Simulation summary

| Compound | Space group | Functional | Average electron effective mass [m0] |
|---|---|---|---|
| Mg5S2Se2Te | Imm2 | DFT-LDA | 0.19 |